Calculated properties

According to harmonic transition-state theory on RPBE//rev-vdW-DF2, the bond-breaking step CH3OH* → CH3O* + H* on oxygen-precovered ruthenium (10-15), 8.9 O nm⁻² (periodic surface cell of 1.35 square nanometres) (remark: the layer rearranges into a higher form than its reference, and a lower one may exist; the search may have missed a lower arrangement of the layer; any barrier to entering the layer is left out) has a log₁₀ of the reaction probability per gas-surface collision at 300 °C, without blocking by the layer of -11.6.

At the harmonic transition-state theory on r²SCAN+rVV10//rev-vdW-DF2 level, Ir(acac)3(ads) → Ir(CH3C(O)CC(CH3)O)(acac)2(ads) + H(ads) on CH3-precovered Ir(111) (3.7 CH3/nm²) (1.61 nm² cell, acac: acetylacetonate) (remark: the same calculation in rev-vdW-DF2 missed its lab check on clean surfaces' barriers; any barrier to entering the layer is left out; may be too fast, as any rise to the separated fragments isn't counted) shows a log₁₀ of the reaction probability per gas-surface collision at 300 °C, without blocking by the layer of 0.0.

At the harmonic transition-state theory on rev-vdW-DF2 level, the surface reaction MoOCl3_ads → MoCl3_ads + O_ads on Mo(110) with 10.7 × 10¹⁴ cm⁻² of preadsorbed NH (periodic surface cell of 1.12 square nanometres) (remark: this method missed its lab check on clean surfaces' barriers; the layer rearranges into a higher form than its reference, and a lower one may exist; may be too fast, as any rise to the separated fragments isn't counted; further bonds break past the saddle) shows a log₁₀ of the reaction probability per gas-surface collision at 300 °C, without blocking by the layer of 0.0.

According to harmonic transition-state theory on optB88-vdW//rev-vdW-DF2, H2O* → OH* + H* on Cp-precovered Rh(211) (1.7 Cp/nm²) (periodic surface cell of 1.78 square nanometres) (remark: the same calculation in rev-vdW-DF2 missed its lab check on clean surfaces' barriers; the search may have missed a lower arrangement of the layer; any barrier to entering the layer is left out) has a log₁₀ of the reaction probability per gas-surface collision at 300 °C, without blocking by the layer of -2.4.